First-principles data

Formula & System & Theory & Remark & Initial-state Ga 1s binding-energy shift (relative to its element's mean in the defect-free film) [eV] & Initial-state Ga 1s binding-energy shift (relative to the same atom without the defect) [eV] \\
\hline
a-Ga-Zn-O (cation ratio Ga:Zn = 5:1) & Ga atom (bonded to 4 O; 3.59 Å from the defect) at an O vacancy holding one H (charge -1; as H on metal; the missing O was bonded to 3 Ga; nearest metals Ga at 1.8 Å, Ga at 1.8 Å, Ga at 1.9 Å, Zn at 3.6 Å and Ga at 3.6 Å) & r2SCAN & not checked against measurements; a learned potential made the glass; metals trap two of the electrons; without the cell's charged background, about 0.2 eV higher per unit of positive charge; with the core hole its sign may differ & -0.06 & -0.10 \\